{"compound": "Ga3InP3As", "space_group": "P3m1, #156", "method": "PBEsol", "formation energy [eV/atom]": -0.30}
{"compound": "In2ScGaO6", "space_group": "P-6m2", "method": "r2SCAN", "formation energy [eV/atom]": -2.36}
{"compound": "SnMnN2", "space_group": "P3m1, #156", "method": "rev-vdW-DF2", "formation energy [eV/atom]": 0.05}
{"compound": "Pd6LiNa", "space_group": "C2/m, #12", "method": "r2SCAN", "formation energy [eV/atom]": -0.12}
{"compound": "BaS3", "space_group": "P-42_1m, #113", "method": "PBE", "formation energy [eV/atom]": -1.08}
{"compound": "MoW2N3", "space_group": "I4/mmm", "method": "r2SCAN+SOC", "formation energy [eV/atom]": -0.11}
{"compound": "HfZr3S8", "space_group": "P-4m2, #115", "method": "SevenNet-l3i5 (machine-learned potential)", "formation energy [eV/atom]": -1.33}
{"compound": "TaTi3Si4", "space_group": "Pmmm, #47", "method": "MACE-MPA-0 (machine-learned potential)", "formation energy [eV/atom]": -0.46}
{"compound": "Co2TiAg", "space_group": "Pmm2", "method": "MACE-MPA-0 (machine-learned potential)", "formation energy [eV/atom]": 0.15}
{"compound": "NiAgRu6", "space_group": "P-6m2, #187", "method": "PBEsol", "formation energy [eV/atom]": 0.37}
{"compound": "AgMgCaN", "space_group": "F-43m, #216", "method": "PBE", "formation energy [eV/atom]": 0.24}
{"compound": "SrBaH4", "space_group": "P4/mmm, #123", "method": "PET-MAD-S 1.6 (machine-learned potential)", "formation energy [eV/atom]": -0.62}
{"compound": "NbSi3C2Ge2", "space_group": "Amm2", "method": "PBE", "remark": "doubtful: it includes the strain energy of another functional's geometry", "formation energy [eV/atom]": 0.28}
{"compound": "Zn2Mg3O5", "space_group": "I4/mmm, #139", "method": "PBEsol", "formation energy [eV/atom]": -2.22}
{"compound": "NbZr2N3", "space_group": "P-3m1, #164", "method": "PBE", "remark": "doubtful: it includes the strain energy of another functional's geometry", "formation energy [eV/atom]": -1.50}
{"compound": "PbCO4", "space_group": "I4_1md, #109", "method": "PBE+D3(BJ)", "formation energy [eV/atom]": -0.81}